Calculated properties

| Compound | Symmetry | Case | Method | Remark | Result |
|---|---|---|---|---|---|
| 4H-SiC | P63mc | Ga on Si's site next to Ti on Si's site, 4H polytype, charge 0, spin 1/2, on the hexagonal site of Si and the quasi-cubic site of Si, about Cs symmetry, nucleus: Ti with 4 C at 1.97 to 2.01 Å, part of the defect, 3.7 Å from the atom with the most spin | HSE06 | probably depends on the cell's size | local spin population from Voronoi analysis -0.001 electrons; d-orbital spin population in the atom's PAW sphere -0.001 electrons |
| wurtzite aluminum nitride | - | (Zr_Al–H_i) defect complex, charge -1, spin 1/2, about Cs symmetry, nucleus: Al with 4 N at 1.83 to 1.91 Å, 5.31 Å from the atom with the most spin | r2SCAN on HSE06 geometries | - | local spin population from Voronoi analysis 0.006 electrons |
| monoclinic hafnium oxide | - | (N_O–Li_i) defect complex, charge +1, spin 1/2, on the O site with 3 Hf at a mean 2.08 Å, about C1 symmetry, nucleus: Hf with 6 O at 2.03 to 2.25 Å and 1 N at 2.22 Å, 2.22 Å from the atom with the most spin | r2SCAN on HSE06 geometries | this charge is never the stable one | local spin population from Voronoi analysis -0.004 electrons |
| ordered Hf0.5Zr0.5O2 | Pc | Ag_Hf, polar orthorhombic phase, Hf and Zr in alternate (001) planes, charge 0, spin 1/2, about C1 symmetry, nucleus: Hf with 8 O at 2.04 to 2.69 Å, 2.69 Å from the atom with the most spin | PBEsol on HSE06 geometries | - | local spin population from Voronoi analysis -0.006 electrons |